[r2SCAN0] Ca2 S1 Se1 [P4/mmm], ε_biax = +1.5% in the (001) plane: computed smallest direct gap = 4.245 eV